r2SCAN+rVV10 gives ordered CuTe0.5Se0.5 (P4mm) a lowest of the three principal plasma energies of 4.18 eV, a solar absorptivity of a planar surface of 38 %, a Q_LSP (−ε′/ε″) at 633 nm of 3.56 and an optical reflectivity at a wavelength of 633 nm of 83 %.